First-principles data

According to HSE06+D3, CS2 (P42/mnm, no. 136) has a theoretical E_gap of 4.05 eV. According to GGA-PBEsol, NbAu2 (P6/mmm, no. 191) (-1.5% (11-20) biaxial strain) (remark: doubtful) has a Fermi velocity averaged over the Fermi surface of 5.920 10⁵ m/s. At the PET-OMat-S (machine-learned potential) level, melilite-type Ba2CdGe2O7 shows a mean atomic volume of 18.0 Å³ per atom. According to AM05, Nb2CoAl4 (Cm) (spins ferromagnetic) has a magnetic moment of 0.05 μ_B/atom.